Simulation summary

1. α-Mg, neutral hydrogen interstitial defect, 36-atom supercell, elemental reference states: PET-MAD-S 1.6 (machine-learned potential) E$_{form}$ 0.08 eV
2. WMoSe3Te [Pmn21], sheet, 1 layer: PBE+D3(BJ) ⟨d$_{NN}$⟩ 2.565 Å, separation of the outermost nuclei along the surface normal 3.576 Å, a-axis lattice constant 3.338 Å, unit-cell edge length b 5.775 Å
3. AgLi$_{5}$AlSn [R3m], neutral silver-on-tin antisite defect, 32-atom supercell, elemental reference states: PBEsol (remark: doubtful) E$_{form}$ 0.94 eV
4. TaWS$_{2}$Se$_{2}$ [P-6m2], substitutional bismuth impurity at the tantalum site, 1-in-4 replacement: PBE+D3(BJ) a-axis lattice constant 3.317 Å, c lattice constant 12.58 Å, doped-site bond distance d$_{avg}$, averaged over the 6 nearest neighbours 2.790 Å, per-atom volume change ΔV/V$_{0}$ 3.428 %
5. GaAlAs2 [Cm], neutral As vacancy (site 2 of 6), 36-atom cell: PBEsol (remark: doubtful) total spin magnetic moment of the cell 0.166 μ_B, highest spin magnetic moment among all atomic sites 0.011 μ_B
6. TiGeCSi [P3m1], neutral interstitial germanium, simulation box of 36 atoms: PBEsol DOS near E$_{F}$ (about ±0.4 eV) 0.218 states/eV per atom
7. MgSc$_{3}$In$_{3}$HfO$_{12}$ [C2]: LDA (remark: doubtful: it includes the strain energy of another functional's geometry) E$_{mix}$ (ref. MgSc$_{6}$HfO$_{12}$ and MgIn$_{6}$HfO$_{12}$, both C2) 5.315 meV per atom
8. NbOBrI [C2], two-dimensional (2D) nanosheet, number of layers: 1: LDA (remark: doubtful: it includes the strain energy of another functional's geometry) ΔH$_{f}$ -1.76 eV per atom
9. InAlN$_{2}$ [Cm], neutral interstitial indium, simulation box of 36 atoms: PBE+D3 (remark: doubtful: the moment doesn't fit the electron count, so bands are partly filled on this k-mesh) total spin magnetic moment of the cell 0.505 μ_B, highest spin magnetic moment among all atomic sites 0.085 μ_B
10. (11-20) LiRh surface [P-6m2], film thickness 6.6 Å: PBE WF 3.53 eV
11. MgCd3O4 [P-43m], Y substituting for Cd, 16.7% Y: MS2 computed largest energy gap near the Fermi level 0.603 eV, computed energy gap between occupied and unoccupied states 0.000 eV
12. (010) Hf$_{4}$ZrN$_{5}$ surface [Immm], film thickness 9.0 Å: r2SCAN surface energy γ 1.72 J/m^2